Calculated properties

[r2SCAN+rVV10] R-type 2L-WSe2 in a sliding-induced stacking transition from AbA BcB to AbA CaC, at 1 GPa vertical pressure, sites listed from the bottom up, capitals for anions (remark: not checked against measurements): monolayer (1L) 2D stiffness C11 = 132.2 N/m, monolayer (1L) 2D stiffness C12 = 25.9 N/m
[optB86b-vdW on r2SCAN geometries] moly disilicide in No. 139, substitutional W on the Mo site, element-rich limits at μ_i = μ_i(pure element) or where a vacancy formation energy reaches zero, other compounds neglected (remark: not checked against measurements; may not be converged with the cell's size): heat of solution of bulk tungsten at the Mo-rich limit = 0.44 eV, heat of solution of bulk tungsten at the Si-rich limit = -0.93 eV
[PBEsol on rescaled r2SCAN geometries] nickel monosilicide in No. 62, unsupported (001) film with a thickness of 0.56 nm, made, 8 atomic layers, Si termination top and bottom, bulk-truncated d_12(Si–Ni) = 0.59 Å (remark: not checked against measurements): per-atom excess energy E_exc vs. bulk (0 K) = 0.565 eV/atom, excess energy per unit nominal surface area at 0 K = 2.13 J/m^2
[r2SCAN+rVV10] a-SiO2 surface at a coverage of 4.1 OH/nm², band of the Si-O stretch of OH bonded to Hf and Si (one mode per cell) at the reacting site before the step O-H* + O-HfCl3* → (O)2HfCl2* + HCl (earlier: HfCl4 binds at O-H and loses Cl as HCl), slab model with a cell area of 1.5 nm² (remark: such values missed their lab check in r2SCAN+rVV10; one small patch, and a learned potential made the glass): vibrational frequency in the harmonic approximation = 846 cm^-1
[HSE06] InGaZnO4 in P2/m, Se on O's site, with its cations ordered, on the O site with 1 Ga + 3 In neighbours at a mean 2.15 Å, net spin 0 μB at charge +4 and 1 μB at charge +3 (remark: it has rearranged away from the named sites; one charge is never the lowest (negative U); an unsure charge correction; such values missed their lab check): relaxation energy in charge state +4, from the equilibrium geometry of charge state +3 = 2.05 eV, Huang–Rhys factor S for relaxation in charge state +4 from the geometry of charge state +3 = 53, effective mode energy in charge state +4, one-dimensional +4/+3 configuration coordinate = 36 meV, effective mode energy in charge state +3, one-dimensional +4/+3 configuration coordinate = 21 meV
[ωB97M-V//ωB97X-D3(BJ)] gaseous Mo(NH2)4, name: tetraamidomolybdenum: singlet-to-triplet electronic energy change = 0.33 eV
[B2GP-PLYP-D3(BJ)//ωB97X-D3(BJ)] gaseous Ir(O2CH)2, name: bis(formato)iridium (remark: not checked against measurements; a ground state's spin is unsure): adiabatic electron affinity = 1.59 eV
[ωB97M-V/SMD//B3LYP-D4 with no outer waters] aqueous-phase transformation of octahedral [InF2(H2O)4]⁺ (S = 0) into trigonal bipyramidal [InF2(H2O)3]⁺ (S = 0), equation balanced using liquid H2O (remark: not checked against measurements; a structure keeps a stray imaginary mode): ΔG° at 25 °C = 28.4 kJ/mol
[r2SCAN+rVV10] atomic F adsorbed on Si(111), with one OH on each top Si atom, coverage 0.87 per nm² (remark: an idealized termination; a bond of the surface opens): energy cost of deforming the surface to its adsorbed geometry = 2.06 eV, interaction energy between the deformed adsorbate and the deformed surface = -5.86 eV, E_c^nl contribution to E_ads = -0.09 eV, ΔZPVE upon adsorption = 0.06 eV, maximum adsorbate vibrational wavenumber (harmonic approximation) = 811 cm^-1
[r2SCAN+rVV10] clean Ru(0001), reaction Ru(EtCp)2 → C14H17Ru* + H* (by C-H scission; Ru(EtCp)2 = bis(ethylcyclopentadienyl)ruthenium) at a full inhibitor layer of 1-hexyne (bound by BuCCH → C6H9* + ½ H2; 6.3 per nm²), 1.57 nm² periodic slab model (remark: not checked against measurements; a surface atom is drawn up, over an unknown barrier; from a constrained structure, not a true saddle): TS energy relative to separated reactants = 5.06 eV, activation energy E_a referenced to the adsorbed state = 5.66 eV, TS energy on the inhibited surface relative to that on the uninhibited surface, each at its best site = 7.35 eV
[rev-vdW-DF2] AlCl4 adsorbed on Al3Sc(111) exposing both Al and Sc atoms (remark: some starts fell apart, so it may be short-lived): total net Bader charge summed over the adsorbate atoms = -0.89 e, Δφ on adsorption at 1.16 nm² per adsorbate = 0.85 eV, wavenumber of the stiffest harmonic adsorbate mode = 549 cm^-1
[scalar-relativistic PBE0] isolated neutral Ne–Cd atom pair, lowest state found, referenced to the free atoms (remark: not checked against measurements): interaction energy at a separation of 1.1 Å = 55.76 eV, interaction energy at a separation of 1.2 Å = 35.67 eV, interaction energy at a separation of 1.3 Å = 22.88 eV, interaction energy at a separation of 1.4 Å = 14.82 eV, interaction energy at a separation of 1.5 Å = 9.730 eV, interaction energy at a separation of 1.6 Å = 6.495 eV
[r2SCAN] am-Ga2O3, Ga atom (bonded to 4 O; 3.85 Å from the defect) at an O vacancy (charge 0; the missing O was bonded to 3 Ga; nearest metals Ga at 1.3 Å, Ga at 1.8 Å, Ga at 1.9 Å, Ga at 3.2 Å and Ga at 3.4 Å) (remark: such values missed their lab check; a learned potential made the glass; includes a lasting rearrangement of the glass; the sign means little, as η is near 1): ⁷¹Ga C_Q = -22.0 MHz, electric field gradient asymmetry parameter = 0.99
[r2SCAN] carbon in No. 227, substitutional Na, charge state 0, 3 unpaired spins: radial distance R of the 4 nearest C atoms from Na = 1.90 Å
[PBEsol] Cd-doped m-ZrO2 (P21/c), 3.12 cat% Cd, with 1.56% compensating O vacancies, stress-free, Zr31CdO63 SQS supercell, one configuration (remark: not checked against measurements): shortest edge length of the pseudo-cubic unit cell = 5.137 Å, length of the middle pseudocubic axis = 5.212 Å, largest pseudocubic lattice parameter = 5.307 Å
[ωB97X-D3(BJ)] reactant complex of the gas-phase abstraction Ru(CH3)Cp(CO)2 + OH → Ru(CH2)Cp(CO)2 + H2O, spin doublet: length of the C–H bond that is cleaved in the reaction = 1.10 Å, C-H Mayer bond order (bond broken by the reaction) = 0.95, d(O–H) for the bond formed by the reaction = 2.75 Å, Mayer bond order for the oxygen–hydrogen bond established in the course of the reaction = 0.00